crystal & functional & valence band discontinuity ΔEv (positive if higher in TiO2) [eV] & conduction band discontinuity ΔEc (positive if higher in TiO2) [eV] \\
\hline
P42/mnm TiO2(100) on P63/mmc MoSe2(0001), fit 2 & r²SCAN+rVV10 with HSE06 band edges & -2.67 & -0.701 \\